DFT results

DFT-r2SCAN gives monoclinic In₂Ge₂O₇ (+3.6% shear deformation between [100] and [010]) (remark: without LO-TO splitting) a highest optical phonon frequency at Γ of 1020 cm⁻¹.